Within ωB97M-V/SMD//B3LYP-D4, the fourth transition state in the aqueous oxidation of the Zn-Te bond of Zn(OH)(H2O)2-TeH (a cluster model of ZnTe) by Br2 (3 further explicit waters, etchant at 1 mol/L, multistep oxidation; at this point: Zn-Br forms and Zn-Te breaks) (remark: the vibrations don't confirm a saddle) is found to have a Wiberg index of the scissile Zn–Te bond to the leaving group of 0.14, an IAO-derived charge of the zinc center of 1.50 e, a leaving-tellurium IAO charge of 0.33 e and a Wiberg bond index of the forming Zn–Br bond of 0.11.